{"formula": "K2Tl3InBr6", "sg": "C2", "xc": "GGA-PBEsol", "Hill shear modulus [GPa]": 7.32, "polycrystalline Young's modulus (Hill) [GPa]": 19.47, "highest Γ-point phonon frequency of the simulation cell [cm^-1]": 122.6, "energy relative to the composition-weighted average of KTl2Br3 and KIn2Br3 in their Immm forms [meV per atom]": 0.088, "Poisson's ratio (Voigt–Reuss–Hill average)": 0.329, "longitudinal wave velocity of the polycrystalline aggregate [km s⁻¹]": 2.383}